Simulation summary

Compound	Space group	Case	Theory	Remark	Formation energy [eV]
CaScSb	No. 139	Vac_Sc⁰, 30-atom cell, chemical potentials of the pure elements	r2SCAN	-	0.5
Nb₂Al	No. 140	Vac_Al⁰, Nb-rich limit, 24-atom supercell	HSE06	doubtful: it includes the strain energy of another functional's geometry	2.8
InGa₇Te₃Se₅	No. 156	Te_Se⁰ (site 1 of 5), 48-atom cell, chemical potentials of the pure elements	PET-OMAD-S+D3(BJ) (machine-learned potential)	-	0.4
Ta₃Sn	No. 123	Ta_Sn⁰, Ta-rich limit, 32-atom supercell	r2SCAN+SOC	-	0.1
WMo3Ge5Si3	P4mm	neutral Si-on-Mo antisite (next to 9 Ge and 1 Si), 48-atom cell, from the pure elements	r2SCAN	-	4.8
Hf₂CuZn₆	No. 164	Vac_Zn⁰, 27-atom cell, chemical potentials of the pure elements	r2SCAN+SOC	doubtful: it includes the strain energy of another functional's geometry	1.0
CdZnGeO₄	No. 63	Vac_Zn⁰, 28-atom cell, chemical potentials of the pure elements	r2SCAN	-	6.5
Mg₂La₃Ga₉	No. 12	Mgᵢ⁰, 28-atom cell, chemical potentials of the pure elements	HSE06	doubtful: it includes the strain energy of another functional's geometry	0.7
TiWN₂	No. 156	Vac_N⁰ (next to 4 W), 32-atom cell, chemical potentials of the pure elements	PBEsol	doubtful: the cell isn't fully relaxed	1.5
Ba₄Pd₃	No. 220	Vac_Pd⁰, Ba-rich limit, 28-atom supercell	r2SCAN	-	-0.2
ScNiAlO₄	No. 74	Vac_Ni⁰, 28-atom cell, chemical potentials of the pure elements	r2SCAN+rVV10	not the ground state	3.5
tavorite-type LiFeSO₄F	-	Vac_Fe⁰ (site 1 of 2), 32-atom cell, chemical potentials of the pure elements	r2SCAN	doubtful	1.3